Computed values

Crystal	Theory	Remark	Thermodynamic energy threshold E_thr at 0 K [eV]
reaction CF2ClI(g) + e⁻ → CF2Cl⁺(g) + I(g) + 2e⁻	B2GP-PLYP-D3(BJ)//ωB97X-D3(BJ)	this method's mean absolute error is over its lab check's limit	10.50
gas-phase dissociative electron attachment e⁻ + Hf(CH2tBu)Cl3 → Hf(CH2tBu)Cl2 + Cl⁻	PBE0-D3(BJ)//ωB97X-D3(BJ)	not checked against measurements	1.82